| Crystal | System | Theory | Remark | Effective piezoelectric coefficient d33,f of a clamped film along the film normal [pm/V] |
|---|---|---|---|---|
| ferroelectric Pca21-phase ZrO₂ with uncompensated V_O (1.56% of O sites) | (111) film at +2% biaxial strain, Zr32O63 cell, single domain, axis 1 the long one and 3 along the polarization as counted from fluorite | DFT-LDA | not checked against measurements | -0.49 |